Calculations on the Si–N bond-breaking reaction between OH⁻ and a cluster mimicking silicon nitride (Si(NH₂)₃-NH₂) under aqueous conditions (1 extra explicit H2O, etchant concentration 1 mol/L, stepwise via adduct) with DLPNO-CCSD(T)/CBS//B3LYP-D4 plus ωB97M-V/SMD solvation (remark: this method missed its lab check; with so few waters the barrier may be far off; ωB97M-V's Si-N barriers are far below those from measured etch rates) yield a free energy of activation ΔG_act (25 °C, max. rise from reactants or any prior minimum) of 63.1 kJ/mol and a per-bond log10 TST rate (rate in s⁻¹) for 1 M etchant at T = 25 °C of 1.7.
Calculations on a gain peak (mostly the symmetric C-H stretch of CH3 bonded to N) in the infrared difference spectrum (after less before, reacting groups only, field normal to the surface, 20 cm-1 line width) of the step HfCp(NMe2)3 → Hf(C5H5)(NMe2)2* + NMe2* on unpassivated Si(100) reconstructed into asymmetric dimers with p(2×2) periodicity (lateral cell size 1.2 nm²) with r²SCAN+rVV10 (remark: not checked against measurements; the product may have lower forms) yield an IR band strength gained per cell, quoted for a single line with the same peak height of 62 km/mol.